1. rutile (TiO₂), point defect Al(Ti), charge +1, spin 1, about Cs symmetry, nucleus: Ti with 6 O at 1.83 to 2.15 Å, 2.15 Å from the atom with the most spin: r2SCAN on HSE06 geometries (remark: in a test radical the isotropic part was over 25% off the all-electron value) isotropic part of the ⁴⁷Ti hyperfine tensor 4.02 MHz, ⁴⁷Ti anisotropic hyperfine coupling b (A∥ = a + 2b) -0.06 MHz
2. adsorbate-free m-HfO₂(001), etch step CH3F(g) → CH3 (on 1 O) + F (on 2 Hf) (CH3F breaking its C-F bond), cell area 1.06 nm²: HSE06-D3(BJ)//r2SCAN+rVV10 (remark: not checked against measurements; the surface is metastable, as it has a lower form) adsorption energy before reaction (negative if bound) -0.78 eV, ΔE_rxn (separated reactants → product) -2.70 eV